Simulation summary

Task: estimate the PBEsol on r2SCAN+rVV10 geometries result for a slab model of the monoclinic ZrO2 (100) surface (P21/c, free-standing, 6 cation layers) (with 2 adsorbed HF per face in a 28 Å² surface unit cell) (remark: not checked against measurements; sensitive to the arrangement of H).
Answer: magnitude of the vacuum-level step across the film 0.00 eV

Task: estimate the HSE06 on r2SCAN geometries result for a Zn atom (bonded to 4 O and 1 H; to 5 O without the defect; 2.03 Å from the defect) at an O vacancy holding two H (charge 0; as two H on metals; the missing O was bonded to 2 In and 1 Zn; nearest metals In at 2.0 Å, Zn at 2.3 Å, In at 2.4 Å, Ga at 2.8 Å and Ga at 3.4 Å) in amorphous In-Ga-Zn oxide (In:Ga:Zn = 3:2:1) (remark: such values missed their lab check; a learned potential made the glass).
Answer: ⁶⁷Zn C_Q 24.2 MHz

Task: estimate the r2SCAN+rVV10 result for interstitial N at the coincidence interface of NiAl(110) with two sheets of graphene (one solute atom per 1.04 nm², matched at 9:20 surface cells, rotated by 30°, graphene strained by 0.8% and -1.2%) (remark: the same calculation in r2SCAN missed its lab check; an idealized interface, with no sites tried inside the graphene).
Answer: effect of solute on work of separation, per solute atom, Rice-Wang (positive = cohesion-enhancing, negative = embrittling), NiAl-side fracture surface carrying the solute 0.05 eV and areal change in work of separation caused by the solute (negative if embrittling), solute on the NiAl fracture surface 0.01 J/m^2

Q: What does scalar-relativistic CCSD(T) give for a neutral He atom interacting with a neutral Bi atom in vacuum (state: lowest found, energy reference: free atoms) (remark: not checked against measurements; lacks spin-orbit coupling, which matters here)?
A: The interaction energy at a separation of 1.2 Å is 13.16 eV, the interaction energy at a separation of 1.3 Å is 9.045 eV, the interaction energy at a separation of 1.4 Å is 6.392 eV, the interaction energy at a separation of 1.5 Å is 4.674 eV, the interaction energy at a separation of 1.6 Å is 3.558 eV and the interaction energy at a separation of 1.8 Å is 2.352 eV.

Q: What does HSE06+rVV10 on r2SCAN+rVV10 geometries give for one Sn atom on free-standing monolayer 1T-ZrS2 with two S vacancies, one in each face and as close as they can be (remark: the same calculation in r2SCAN+rVV10 missed its lab check; may not be converged; the empty opening is metastable)?
A: The saddle-point energy for permeation relative to the free atom is -2.69 eV and the energy of the penetration transition state referenced to the adatom on the pristine sheet is -0.36 eV.

Q: What does HSE06-D3(BJ)//r2SCAN+rVV10 give for the reaction Ti(CH3)2* + 2 F* → Ti vacancy + TiF2(CH3)2(g) at a top Ti atom (originally bonded to 4 O and 2 F) on fluorinated anatase TiO2(101), with 10.3 F per nm² (1.16 nm² cell) (remark: not checked against measurements; a state may be metastable)?
A: The ΔE_des of the etch product is 3.58 eV.

Q: What does rev-vdW-DF2 give for the adsorbed Pd atom on suspended single-layer penta-PdS2 (remark: not checked against measurements)?
A: The neutral defect formation energy referenced to fcc Pd is 1.60 eV, the E^f(q = 0) at the S-rich limit is 2.18 eV and the E^f(q = 0) at the Pd-rich limit is 1.60 eV.

Q: What does ωB97X-D3(BJ) give for gaseous Hf(NH2)3⁻ (singlet, anion of: triamidohafnium)?
A: The central atom–ligand distance d(Hf–N) is 2.074 angstrom, the minimum N-Hf-N angle is 114 ° and the largest ∠N–Hf–N is 127 °.

Task: estimate the r2SCAN result for a Zn atom (neighbours O at 1.98, 2.00 and 2.02 Å; H at 1.59 Å; nearest metal In at 2.87 Å; 1.59 Å from the defect) at an O vacancy holding one H (charge +1; as H on metal; the missing O was bonded to 1 In and 2 Zn; nearest metals Zn at 2.0 Å, Zn at 2.2 Å, In at 2.5 Å, Zn at 3.0 Å and In at 3.1 Å) in amorphous 2:1:3 indium-gallium-zinc oxide (remark: such values missed their lab check; a learned potential made the glass).
Answer: ⁶⁷Zn C_Q -21.4 MHz and η (EFG) 0.37

Task: estimate the r2SCAN+rVV10//rev-vdW-DF2 result for BH2 on F/Mo(110) at an F precoverage of 7.1 atoms/nm² (slab area 1.12 × 10⁻¹⁴ cm² per cell) (remark: the same calculation in rev-vdW-DF2 missed its lab check on clean surfaces; the layer rearranges into a higher form than its reference, and a lower one may exist).
Answer: formation energy relative to BH3(g) and H2(g) -2.56 eV and adsorption energy penalty vs. the clean surface (positive = weaker binding) 0.09 eV

Q: What does r2SCAN give for Si dangling bond back-bonded to two N and one O near the Si4O5N2/Si(001) interface (4.1 Å into the amorphous Si4O5N2 from interface 1, total charge 0, reaction: Si-H → bare Si + H on a nearby anion) (remark: one path at one site in one model; an end point may not be fully relaxed; more than one step, with one saddle converged; the path dips below its start; only H's modes are counted; not checked against measurements)?
A: The ZPE correction to the forward barrier (H) is -0.085 eV, the ZPE correction to Ea,fwd with D in place of H is -0.060 eV, the ZPE correction to the reverse activation energy (H) is -0.146 eV, the zero-point shift of the backward barrier, ²H is -0.103 eV, the zero-point energy contribution to ΔE of reaction, with hydrogen is 0.061 eV and the ΔE_ZPE (reaction, D) is 0.043 eV.

Q: What does r2SCAN give for F on O's site in amorphous In-Ga-Zn oxide (In:Ga:Zn = 2:1:1) (charge -1, as a fluoride ion, with two electrons trapped near it, with F bonded to Zn at 1.93 Å, Zn at 2.19 Å, In at 2.20 Å, In at 2.47 Å) (remark: a learned potential made the glass; in a larger cell the conduction band may take its electrons)?
A: The highest harmonic frequency from a partial Hessian of the defect atoms only is 403 cm⁻¹ and the Bader charge on that F atom is -0.79 e.

Q: What does r2SCAN give for GaLi2Rh [F-43m] (geometry optimized at the r²SCAN level)?
A: The resistivity–mean free path product, constant-λ approximation is 9.56 ×10⁻¹⁶ Ω m².

Q: What does HSE06-D3(BJ)//r2SCAN+rVV10 give for the reaction Hf* + 4 F* + pyridine(g) → Hf vacancy + HfF4(py)(g) (py = pyridine) at a top Hf atom (originally bonded to already come out onto the surface, 6.3 Å from its site, and has 6 F) on fluorinated m-HfO2(-111) with 18.3 F/nm² (on a reconstructed surface, cell area 1.31 nm²) (remark: not checked against measurements; the surface has many rebuilt forms, and lower ones may exist; the surface is metastable, as it has a lower form)?
A: The overall reaction energy per removed atom is 1.52 eV.

Task: estimate the B3LYP-D4/C-PCM result for the fifth intermediate in the aqueous oxidation of the In-P bond of In(OH)2(H2O)-PH2 (a cluster model of InP) by H2O2 (3 further explicit waters, etchant at 1 mol/L, multistep oxidation; at this point: with the bond whole and a new group other than water on the metal after the oxidant has split).
Answer: In-P bond distance (bond to the leaving group) 2.600 angstrom

Q: What does r2SCAN give for an O atom (neighbours Ga at 1.92 Å (which has 4 O), Zn at 1.99 Å (4 O), Zn at 2.06 Å (4 O), In at 2.28 Å (6 O); 2.36 Å from the defect) at an O vacancy holding one H (charge +1; as H on metal; the missing O was bonded to 2 Ga and 1 Zn; nearest metals Ga at 1.7 Å, Ga at 1.9 Å, Zn at 2.0 Å, In at 3.2 Å and Zn at 3.4 Å) in amorphous In-Ga-Zn oxide (In:Ga:Zn = 1:1:2) (remark: not checked against measurements; a learned potential made the glass; without the cell's charged background, about 0.2 eV higher per unit of positive charge; with the core hole its sign may differ)?
A: The initial-state oxygen 1s core-electron binding energy minus its mean value in the film without defects is 0.57 eV and the change in the atom's initial-state O 1s binding energy on introducing the defect is 0.87 eV.

Q: What does rev-vdW-DF2 give for adsorbed Al(C2H5)3 on the Al/Ni-terminated (110) surface of NiAl at a cyclopentadienyl precoverage of 3.0 nm⁻² (slab area 1.64 × 10⁻¹⁴ cm² per cell)?
A: The d_Al–C of the adsorbed species is 2.00 angstrom and the C–C bond length in the adsorbate is 1.54 angstrom.

Task: estimate the transition-state theory on optB88-vdW//r2SCAN+rVV10 (no better than guessing on published processes) result for the initial uptake of tricarbonyl(trimethylenemethane)ruthenium after the inhibitor thiophene (100 Pa; a full layer wherever it stays) on bare TiN(100) vs. a-SiO2, σ(OH) = 4.1 nm⁻² (precursor pressure at the surface 10 Pa) (remark: r2SCAN+rVV10 missed its lab check on sticking probabilities; first steps on ideal surfaces, not a film's selectivity; one patch of a glass that a learned potential made; the limits are for a further step that takes 1 s or no time; the reference surface relaxed to a lower form; the slab has a lower form; this approach missed its lab check on selectivity).
Answer: lower-bound log₁₀ uptake-rate ratio, TiN(100)/SiO2, at 150 °C 2.8, lower-bound log₁₀ uptake-rate ratio, TiN(100)/SiO2, at 250 °C -0.2, lower-bound log₁₀ uptake-rate ratio, TiN(100)/SiO2, at 350 °C -2.0, log10(r_TiN(100)/r_SiO2) upper bound (150 °C) 4.6, log10(r_TiN(100)/r_SiO2) upper bound (250 °C) 6.3 and log10(r_TiN(100)/r_SiO2) upper bound (350 °C) 7.2

Task: estimate the a collision-limit estimate on r2SCAN-D4//PBE0-D3(BJ) result for the gas-phase reaction W(iPr)Cl5 → WCl5 + iPr (remark: not checked against measurements; spin-orbit coupling is treated only roughly).
Answer: upper limit of log10 k∞ (k∞ in s⁻¹) at 200 °C 11.7 and upper limit of log10 k∞ (k∞ in s⁻¹) at 300 °C 13.0

Q: What does detailed balance with unit sticking on RPBE//rev-vdW-DF2 give for AlH2(N(CH3)2) adsorbed at the Al/Co-terminated (110) face of CoAl (remark: the same calculation in rev-vdW-DF2 missed its lab check on binding energies)?
A: The log10(kd/s⁻¹) for desorption at 200 °C is -13.6, the log10(kd/s⁻¹) for desorption at 300 °C is -8.5 and the log10(kd/s⁻¹) for desorption at 400 °C is -4.9.

Task: estimate the LC-ωPBE-D3(BJ)/SMD//B3LYP-D4 with no outer waters result for the aqueous conversion of [GaF3(H2O)3] (octahedral, singlet) to [GaF3(H2O)2] (trigonal bipyramidal, singlet) (balanced by liquid water) (remark: not checked against measurements).
Answer: standard Gibbs energy change (ΔG°, 25 °C) 2.8 kJ/mol

Task: estimate the rev-vdW-DF2 result for Ru(cyclo[CCHCHCHCHCH]) adsorbed on Ru(10-11) (remark: this method missed its lab check).
Answer: formation energy (reference species: Ru(s), CH4(g), H2(g)) 5.27 eV

Q: What does RPBE-D3//r2SCAN+rVV10 give for trimethyl(pyrrolidino)silane adsorbed on bare monoclinic WO3(001) (coverage 0.92 per nm², reacted: its Si on 1 O, rearranged, and in the adsorbate 1 Si-C bond opened and 1 C-N bond formed) (remark: not checked against measurements; electrons probably enter the slab's conduction band, so it's sensitive to the cell and method; other products may be lower)?
A: The reactive adsorption energy E_ads vs. gas-phase adsorbate (more negative = stronger binding) is -2.03 eV.

Q: What does RPBE ΔSCF on r2SCAN+rVV10 geometries give for a surface Ru atom (bonded to 6 O; 1.1 Å below the surface's top heavy atom; one of 6 alike) of bare RuO2(110)?
A: The Ru 3d5/2 CLS relative to the substrate component is 0.25 eV.